Simulation summary

Within r2SCAN-D4/SMD//B3LYP-D4, silicon–carbon bond cleavage by the F⁻ ion in water for SiC or SiCO modeled as the cluster Si(OH)₃-CH₂CH₂SiH₃ (3 further explicit waters, etchant at 1 mol/L, associative path) (remark: this method missed its lab check) is found to have a Gibbs energy barrier at 25 °C (largest rise from the reactants or any minimum reached first) of 148.5 kJ/mol and a log10 of the Eyring rate per bond in s⁻¹ (25 °C, 1 mol/L of etchant) of -13.2.
A gallium vacancy defect complexed with hydrogen at an interstitial site in wurtzite gallium nitride (net spin 1 μB at charge +1 and 2 μB at charge 0) was studied in r2SCAN (remark: the spin is unsure; may be a broken-symmetry spin state; such energies were too low in their lab check), where its vertical emission energy if radiative (electron capture at charge +1) equals 1.95 eV and its vertical photoionization energy (hole release from charge +1) equals 0.42 eV.
A surface Si atom (bonded to 4 O, and to O of the adsorbate; 3.3 Å below the adsorbate-free surface's top heavy atom) beside intact adsorbed Hf(OMe)4 on non-crystalline SiO₂ carrying 4.1 Si-CH₃ terminations per nm² of surface (coverage 0.69 per nm²) was studied in r2SCAN+rVV10 (remark: one small patch, and a learned potential made the glass), where its shortest bond length Si-O equals 1.64 Å, its longest bond length Si-O equals 1.82 Å and its bond length Si-O (to the adsorbate) equals 1.80 Å.
Within r2SCAN+rVV10, single Li atom on suspended single-layer 1H-MoSe₂ with one V_Se in the top face (where it lands from above) is found to have a Bader charge of Li of 0.91 e, a Hirshfeld moment of Li of 0.02 μB, a net spin moment of 1 μB and a shortest Li-Mo distance of 2.92 Å.
planar-constrained hexagonal h-GaN with 8.33% of the cations replaced by La (clamped to the wurtzite phase's (0001) plane at -3% biaxial strain, one quasi-random Ga44La4N48 cell) was studied in HSE06 on r2SCAN+rVV10 geometries (remark: not checked against measurements), where its highest filled level relative to the wurtzite film's (aligned at the anions) equals 0.12 eV and its lowest empty level relative to the wurtzite film's (aligned at the anions) equals -0.61 eV.
Within PBEsol ΔSCF on r2SCAN geometries, germanium replacing silicon complexed with a nitrogen vacancy defect in beta-silicon nitride (charge -3, on the N site with 3 Si at 1.73 to 1.74 Å, atom: N with 2 Si at 1.66 Å and 1 Ge at 2.24 Å, 1.9 Å from the defect) (remark: such values missed their lab check) is found to have a core-level N 1s binding-energy shift (relative to the same site in the perfect crystal) of -3.20 eV and a core-level N 1s binding-energy shift (relative to the mean over N's sites in the perfect crystal) of -3.10 eV.
Within r2SCAN, cobalt disilicide in Fm-3m, #225 (fluorite-type structure, in tension along [100], other stresses relaxed) (remark: run without spin, though a magnetic state lies lower at the highest stress; past the first instability in r2SCAN) is found to have a true tensile stress (at 15% tensile strain) of 15.5 GPa, a true tensile stress (at 17.5% tensile strain) of 17.4 GPa, a true tensile stress (at 20% tensile strain) of 19.7 GPa, a true tensile stress (at 22.5% tensile strain) of 22.6 GPa, a true tensile stress (at 25% tensile strain) of 25.4 GPa and a true tensile stress (at 27.5% tensile strain) of 28.1 GPa.
Within PBEsol on HSE06 geometries, boron at an interstitial site in monoclinic hafnium oxide in P2₁/c, #14 (charge 0, spin 1/2, about C1 symmetry, nucleus: Hf with 7 O at 2.10 to 2.21 Å and 1 B at 2.36 Å, 2.36 Å from the atom with the most spin) (remark: hardly checked against measurements for such a metal; this charge is never the stable one; the orbital term is left out, and may be large; the isotropic part lacks core polarization) is found to have an isotropic ¹⁷⁷Hf hyperfine coupling a of -12.3 MHz and an axial ¹⁷⁷Hf hyperfine coupling b (A∥ = a + 2b) of 8.48 MHz.